Calculated properties

| Compound | Space group | System | Functional | Remark | Result |
|---|---|---|---|---|---|
| HBr-induced splitting of Al(OH)<sub>2</sub>(H<sub>2</sub>O)-PH<sub>2</sub> (AlP model cluster) at its Al–P bond under aqueous conditions | - | 1 M pre-complexed etchant, +3 explicit H2O, new metal-ligand bond forms first | PBE0-D3(BJ)/SMD//B3LYP-D4 | this method missed its lab check; includes the metal's uptake of water; the metal may hold too few waters | Gibbs free energy of the reactant complex relative to the separated reactants at 25 °C -27.5 kJ mol⁻¹; free energy of TS1 (H transfer) relative to isolated reactants at 25 °C 3.9 kJ mol⁻¹; Gibbs energy of I1 relative to the free reactants, with the bond whole and no new non-water group on the metal, at 25 °C -65.9 kJ mol⁻¹; free energy of the second transition state (formation of the Al–Br bond) relative to the isolated reactants at 25 °C -30.6 kJ mol⁻¹; Gibbs energy of the 2nd intermediate with respect to the infinitely separated reactants at 25 °C (bond retained, new group other than water coordinated to the metal) -51.3 kJ mol⁻¹; ΔG<sub>PC</sub> relative to isolated reactants (T = 25 °C) -81.7 kJ mol⁻¹ |
| reaction Co(iPr-amd)2(g) + 2 SiH4(g) → CoSi2(s) + 2 CH3CH(CH3)NC(CH3)NC(CH3)CH3(g) + 5 H2(g) | - | iPr-amd: N,N'-diisopropylacetamidinate | RPBE//rev-vdW-DF2 | this method missed its lab check, putting depositions too far uphill | electronic energy of reaction -1.07 eV; reaction free energy at 200 °C with each gas at 1 bar -4.08 eV; reaction free energy at 300 °C with each gas at 1 bar -4.61 eV; reaction free energy at 400 °C with each gas at 1 bar -5.16 eV |
| one Y atom on suspended single-layer 1H-MoSe<sub>2</sub> with a vacancy cluster of one Mo plus its six nearest-neighbour Se atoms | - | in its adsorbed configuration | r2SCAN+rVV10 | this method missed its lab check | distance from the sheet's mid-plane 1.01 Å |
| amorphous oxide of In and Ga in the atomic ratio 2:1 | - | Ga atom (bonded to 5 O; 3.27 Å from the defect) at interstitial H (charge -1; as a hydroxyl; nearest metals Ga at 2.3 Å, Ga at 2.4 Å, In at 2.6 Å, In at 2.8 Å and Ga at 3.0 Å) | LAK on r2SCAN geometries | such values missed their lab check; a learned potential made the glass; it may ionize in a larger cell; metals trap two of the electrons, and in HSE06 such forms are almost never as stable as charge +1; includes a lasting rearrangement of the glass; the sign means little, as η is near 1 | gallium-71 quadrupolar coupling C_Q 8.0 MHz |
| tetragonal (P4mm) PbTiO<sub>3</sub>(001) sandwiched between short-circuited Cu(001) electrodes | - | monodomain ferroelectric of 16 cation planes, TiO<sub>2</sub> facing the bottom electrode and PbO the top, fcc Cu epitaxially strained to it, atomically sharp interfaces, up-polarized after the down state reversed spontaneously | LDA on r2SCAN+rVV10 geometries | the same calculation in HSE06 missed its lab check; the electrode is strained by up to 8.7%; a band edge is near the Fermi level in r2SCAN+rVV10, so carriers may spill into the film | φ<sub>Bn</sub> at the interface where P points from the electrode into the film 0.70 eV; n-type SBH (polarization into the interface) 0.06 eV; φ<sub>Bp</sub> at the interface where P points from the electrode into the film 0.90 eV; hole Schottky barrier height with polarization pointing toward the interface 1.55 eV |
| monoclinic ZrO<sub>2</sub>(001) hydroxylated to 7.5 bridging OH/nm² | - | reaction O-H* + O-Ta(NMe2)4* → (O)2Ta(NMe2)3* + HNMe2 (later ligand exchange; following O-H* + Ta(NMe2)5 → O-Ta(NMe2)4* + HNMe2; the grafted Ta is bonded to two O of the surface), periodic cell with a 1.07 nm² cross section | RPBE//r2SCAN+rVV10 | not checked against measurements; other bonds change too | reaction energy ΔE with the products at infinite separation -2.03 eV; desorption energy of the gas-phase product -0.84 eV |
| hafnium(IV) silicate | I4<sub>1</sub>/amd | pair made of O-site F and O-site N, charge -1, spin 1/2, about Cs symmetry, nucleus: O with 1 Si at 1.66 Å and 2 Hf at 2.14 Å, 2.7 Å from the atom with the most spin | r2SCAN on HSE06 geometries | this charge is never the stable one | ¹⁷O quadrupolar coupling constant C<sub>Q</sub> -2.45 MHz; Voronoi spin population of the atom 0.084 electrons |
| N_O near the interface of SiO<sub>2</sub> with the polar (0001) and (000-1) faces of 4H-SiC | - | depth 0.9 Å from interface 1 into amorphous SiO<sub>2</sub>, 4H-SiC Si face (0001), site bonded to 2 Si | HISS | one site in one model; its rebonding leaves an atom further out short of a bond; not converged with the cell's size; the same calculation in HSE06 missed its lab check | effective U for charge state +1 0.30 eV |
| the transition state of the gas-phase ligand exchange ReCl5 + SiH3N(CH3)2 → Re(N(CH3)2)Cl4 + SiH3Cl | - | triplet path | ωB97X-D3(BJ) | - | forming Si–Cl bond length 2.24 Å; Mayer bond index for the forming Si-Cl bond 0.72 |
| α-cristobalite SiO<sub>2</sub>(101) surface with 4.9 single silanol groups per nm² | - | loss peak (mostly the antisymmetric Si-O stretch of O bonded to two Si) in the infrared difference spectrum (after less before, reacting groups only, field normal to the surface, 20 cm-1 line width) of the step O-SiMe3* + ZrCp(NMe2)3 → O-Zr(C5H5)(NMe2)2* + SiMe3(NMe2) (earlier: SiMe3(NMe2) binds at O-H and loses NMe2 as HNMe2), lateral cell size 1.6 nm² | r2SCAN+rVV10 | such values missed their lab check in r2SCAN+rVV10; the product may have lower forms | band position (harmonic approximation) 1084 cm-1 |
| adsorbate-free β-Si<sub>3</sub>N<sub>4</sub>(0001) | - | N atom (bonded to 3 Si) of intact adsorbed trisilylamine, adsorbate coverage of 0.67 per nm² | r2SCAN+rVV10 | the surface is metastable, as it has a lower form; at best metastable, as a reacted form is lower | N–Si bond length 1.73 Å; height relative to the topmost heavy atom of the surface before adsorption 1.8 Å |
| monoclinic hafnium(IV) oxide | - | pair made of Hf-site Lu and Cu at an interstitial site, ground-state configuration in each charge state | r²SCAN | not checked against measurements | transition level ε(2+/1+) measured from the VBM 0.54 eV; shift per unit pressure of the (+2/+1) defect level measured from the valence band edge, E<sub>T</sub> − E<sub>V</sub> -1 meV/GPa; pressure dependence of the (+2/+1) level depth below E<sub>C</sub>, d(E<sub>C</sub> − E<sub>T</sub>)/dP 7 meV/GPa |
| H_i defect in amorphous In-Si oxide, cation ratio In:Si = 5:1 | - | sample #6, 155 atoms | r2SCAN + transition-state theory | a learned potential made the glass; not checked against measurements | H/D diffusivity ratio, D<sub>H</sub>/D<sub>D</sub>, at 100 °C 3.0; H/D diffusivity ratio, D<sub>H</sub>/D<sub>D</sub>, at 200 °C 2.4; H/D diffusivity ratio, D<sub>H</sub>/D<sub>D</sub>, at 300 °C 2.0; H/D diffusivity ratio, D<sub>H</sub>/D<sub>D</sub>, at 400 °C 1.8 |
| gallium monoarsenide | - | pair made of As-site Se and a vacant Ga site, charge -2, atom: Ga with 3 As at 2.45 to 2.46 Å and 1 Se at 2.48 Å, 2.5 Å from the defect | PBEsol ΔSCF on r2SCAN geometries | such values missed their lab check, which had only other elements; one k-point can split like atoms by about 0.3 eV | Ga 2p binding energy shift with respect to the pristine bulk -0.19 eV |
| IGZO | R3m | Ga-site Pb, ordered host, defect charge +1, defect density 1E20/cm³, carrier scattering of phonons omitted, direction-averaged | HSE06 (partly with r2SCAN force constants) + T-matrix and Boltzmann transport | the same calculation in r2SCAN missed its lab check on dopants that give free carriers; the defect's scattering is probably a little low; the real, disordered material conducts heat much less well | κ<sub>L</sub> (300 K, defect IFC perturbation only) 22.9 W/m·K |
| α-aluminum(III) oxide | R-3c | Al-site Fe, q = +1, S = 2/2, without phonon–carrier scattering, n<sub>def</sub> = 1×10²⁰ cm⁻³ | HSE06 (partly with r2SCAN force constants) + T-matrix and Boltzmann transport | the same calculation in r2SCAN missed its lab check on dopants that give free carriers; the defect's scattering is probably a little low; leaves out scattering by the defect's spin or reorientation; the change in the bonds probably reaches beyond the atoms calculated | phonon thermal conductivity normal to the c-axis at 300 K 32.4 W/m·K; κ<sub>ph</sub>(300 K) along c 34.1 W/m·K |